formula, symmetry, functional, R at λ = 450 nm [%], R at λ = 550 nm [%], R at λ = 633 nm [%], R at λ = 650 nm [%]
SrNi2Sn, Pmma, r2SCAN, 50, 51, 56, 56
NdNiC2, Amm2, r2SCAN, 36, 36, 40, 41
Pd2PtZn8, C2/m, r2SCAN, 43, 61, 66, 66
Mg8Ni2Pd, C2/m, r2SCAN, 70, 68, 64, 63
SrPt3Si, C2/m, r2SCAN, 49, 55, 56, 57
Ga4BiAs3, P-43m, r2SCAN+rVV10, 40, 39, 40, 41
Cs2Ag2Cl5, P4/mmm, r2SCAN+rVV10, 4, 5, 9, 9
MnFeNiSi, F-43m, r2SCAN, 42, 50, 53, 52
Ba2Rh3InSn4, P-4m2, r2SCAN, 40, 52, 58, 57
MgRuGa, I4mm, r2SCAN, 48, 45, 41, 42
Ca3Ag4Sn2, C2/m, r2SCAN, 56, 62, 56, 56
Sr3AuSn3Bi2, P-62m, r2SCAN+rVV10, 59, 49, 47, 46